| Crystal | Space group | Functional | Result |
|---|---|---|---|
| triclinic H1 In1 Tl1 | P1 | r2SCAN+rVV10 | dNN(H–H) 0.75 Å; dNN(In–In) 3.15 Å; dNN(Tl–In) 3.30 Å |
| cubic Ca1 Fe1 Y3 | Pm-3m | r2SCAN meta-GGA | dNN(Y–Fe) 2.70 Å; dNN(Ca–Y) 3.82 Å |
| trigonal Ca1 Fe1 O6 Po1 | P-31c | r2SCAN+U | dNN(Fe–O) 1.95 Å; dNN(Po–O) 2.05 Å; dNN(Ca–O) 2.40 Å |
| cubic Hf1 Pt1 Si1 | F-43m | r2SCAN meta-GGA | dNN(Hf–Pt) 2.63 Å; dNN(Pt–Si) 2.63 Å |
| cubic Cu2 Mg1 Rh1 | F-43m | r2SCAN meta-GGA | dNN(Mg–Cu) 2.58 Å; dNN(Mg–Rh) 2.58 Å; dNN(Rh–Cu) 2.58 Å |
| Cs3Ag2PbBr9 | P-3m1 | r2SCAN+rVV10 | dNN(Ag–Br) 2.69 Å; dNN(Pb–Br) 2.84 Å; dNN(Cs–Br) 3.82 Å |
| Rb2AmCl5 | Pnma | r2SCAN+rVV10 | dNN(Am–Cl) 2.72 Å; dNN(Rb–Cl) 3.23 Å |
| cubic Cu2 In1 Pd1 | F-43m | r2SCAN meta-GGA | dNN(Cu–Cu) 2.67 Å; dNN(Cu–In) 2.67 Å; dNN(Cu–Pd) 2.67 Å |
| orthorhombic Bi1 Ca1 Mg1 O4 | Imma | r2SCAN meta-GGA | dNN(Mg–O) 2.14 Å; dNN(Bi–O) 2.20 Å; dNN(Ca–O) 2.23 Å |
| triclinic Au1 Cl8 H2 K1 | P-1 | r2SCAN+rVV10 | dNN(H–Cl) 1.30 Å; dNN(Cl–Cl) 2.04 Å; dNN(Au–Cl) 2.30 Å; dNN(K–Cl) 3.19 Å |
| monoclinic Ge1 Pt1 Si1 | P2_1/c | r2SCAN meta-GGA | dNN(Pt–Si) 2.38 Å; dNN(Ge–Si) 2.45 Å |
| La6Ir2Pt | P-31m | r2SCAN meta-GGA | dNN(La–Ir) 2.88 Å; dNN(La–Pt) 3.00 Å |
| BaScPuO6 | P-31c | r2SCAN meta-GGA | dNN(Pu–O) 2.00 Å; dNN(Sc–O) 2.11 Å; dNN(Ba–O) 2.70 Å |
| Zn2Ga5Al4 | P-1 | r2SCAN meta-GGA | dNN(Zn–Zn) 2.69 Å; dNN(Ga–Al) 2.79 Å; dNN(Ga–Ga) 2.83 Å |
| NaP4N7 | C2/c | r2SCAN meta-GGA | dNN(P–N) 1.57 Å; dNN(Na–N) 2.43 Å |
| monoclinic Cr1 S6 Tl3 Y2 | C2/m | r2SCAN meta-GGA | dNN(Cr–S) 2.49 Å; dNN(Y–S) 2.73 Å; dNN(Tl–S) 3.17 Å |